Calculations on Ti3ScC4 (space group No. 65) (-3% biaxial strain in the (010) plane) with GFN1-xTB (tight binding) yield a volume of 10 Å^3/atom.